TASK on r2SCAN geometries predicts that the R3m phase of InGaZnO4 with silicon impurities occupying 4% of the indium lattice sites (4.9×10²⁰ per cm³) (crystal with Ga and Zn in separate layers, periodic array of neutral dopants, at the undoped r2SCAN lattice, no spin-orbit coupling) (remark: not checked against measurements) has a number of conduction-band electrons per donor of 1.
HSE06 on r2SCAN geometries predicts that P-doped 4H-SiC (P6₃mc, 3.0×10²¹ cm⁻³, 6.25% of Si sites substituted) (periodic array of neutral dopants, site beside 4 C (quasi-cubic), at the undoped r2SCAN lattice, site symmetry 3m, no spin-orbit coupling) (remark: not checked against measurements; another form is close in energy, and other methods may prefer it) has a number of conduction-band electrons per donor of 1.
LAK on r2SCAN geometries gives InGaZnO4 (R3m) containing 1.4×10²¹ cm⁻³ of W_In defects (11.1% of In sites) (crystal with Ga and Zn in separate layers, periodic array of neutral dopants, at the undoped r2SCAN lattice, site symmetry m, no spin-orbit coupling) (remark: not checked against measurements; one dopant per cell can't show mixed charge states; dopant states pin the Fermi level, so the carrier count is an estimate) a number of conduction-band electrons per donor of 0.35.
HSE06 on r2SCAN geometries predicts that antimony-doped germanium (Fd-3m) with a substitutional dopant concentration of 3.4×10²⁰ cm⁻³ (0.781 at.%) (periodic array of neutral dopants, at the undoped r2SCAN lattice, no spin-orbit coupling, conduction band edge taken at L) (remark: not checked against measurements) has a number of conduction-band electrons per donor of 1.
LAK on r2SCAN geometries predicts that Si3Ge (space group P-4m2) in which Te replaces 6.25% of the Ge atoms (7.5×10²⁰ cm⁻³) (ordered alloy, periodic array of neutral dopants, at the undoped r2SCAN lattice, no spin-orbit coupling) (remark: not checked against measurements) has a number of conduction-band electrons per donor of 2.
HSE06 on r2SCAN geometries predicts that 4H-SiC (P63mc) at a substitutional As doping level of 7.6×10²⁰/cm³ (1.56% of Si lattice sites) (periodic array of neutral dopants, site beside 4 C (quasi-cubic), at the undoped r2SCAN lattice, site symmetry 3m, no spin-orbit coupling) (remark: not checked against measurements; another form is close in energy, and other methods may prefer it) has a number of conduction-band electrons per donor of 1.
HSE06 on r2SCAN geometries gives In2O3 (Ia-3) with Zr on 6.25% of the In sites (1.9×10²¹ cm⁻³) (periodic array of neutral dopants, site beside 6 O, at the undoped r2SCAN lattice, site symmetry 2, no spin-orbit coupling) (remark: not checked against measurements; another form is close in energy, and other methods may prefer it) a number of conduction-band electrons per donor of 1.
LAK on r2SCAN+rVV10 geometries gives 2H-MoS2 (P63/mmc) with 12.5% of the Mo atoms replaced by Re (2.3×10²¹ cm⁻³) (bulk layered crystal, periodic array of neutral dopants, at the undoped r2SCAN+rVV10 lattice, no spin-orbit coupling) (remark: not checked against measurements) a number of conduction-band electrons per donor of 1.
LAK on r2SCAN geometries predicts that SiGe (F-43m) with Sb on 1.56% of the Ge sites (3.7×10²⁰ cm⁻³) (ordered alloy, periodic array of neutral dopants, at the undoped r2SCAN lattice, no spin-orbit coupling) (remark: not checked against measurements) has a number of conduction-band electrons per donor of 1.
LAK on r2SCAN geometries gives InGaZnO4 (R3m) with Ge on 25% of the In sites (3.1×10²¹ cm⁻³) (crystal with Ga and Zn in separate layers, periodic array of neutral dopants, at the undoped r2SCAN lattice, no spin-orbit coupling) (remark: not checked against measurements) a number of conduction-band electrons per donor of 1.
TASK on r2SCAN geometries predicts that the R3m phase of InGaZnO4 with tantalum impurities occupying 6.25% of the indium lattice sites (7.7×10²⁰ per cm³) (crystal with Ga and Zn in separate layers, periodic array of neutral dopants, at the undoped r2SCAN lattice, no spin-orbit coupling) (remark: not checked against measurements) has a number of conduction-band electrons per donor of 2.
TASK on r2SCAN geometries gives 4H-SiC (P63mc) with N on 2.78% of the C sites (1.3×10²¹ cm⁻³) (periodic array of neutral dopants, site beside 4 Si (hexagonal), at the undoped r2SCAN lattice, site symmetry 3m, no spin-orbit coupling) (remark: not checked against measurements; another form is close in energy, and other methods may prefer it) a number of conduction-band electrons per donor of 1.